Simulation summary

amorphous Si-N-H (30 at.% N and 17 at.% H, balance Si, density 2.178 g/cm³) was studied in r2SCAN+rVV10 (remark: a learned potential made the glass; this method failed its lab check; its conductivities tend to be low), where its Allen-Feldman thermal conductivity at 300 K equals 0.701 W/(m K) and its thermal diffusivity at 300 K equals 0.415 mm²/s. amorphous Ge$_{0.37}$As$_{0.24}$Sb$_{0.08}$Te$_{0.31}$ was studied in r2SCAN+rVV10 (remark: a learned potential made the glass), where its density equals 5.387 g/cm³, its Young's modulus equals 33.194 GPa, its mean coordination equals 3.120, its mean bond length equals 2.620 Å and its formation energy equals 0.086 eV/atom.